Computed values

Fe2 Ir4 Rh3 [C2/m, monoclinic] by r²SCAN -> states at the Fermi level per eV per atom of its element (Fe 3d) 0.54, states at the Fermi level per eV per atom of its element (Rh 4d) 0.90, states at the Fermi level per eV per atom of its element (Ir 5d) 0.96
Al1 Ge1 Zr4 [P4/mcc, tetragonal] by r²SCAN -> electrons per atom (filled shells, Ge 4p) 3.0, band centre from the Fermi level (filled shells, Ge 4p) -2.77 eV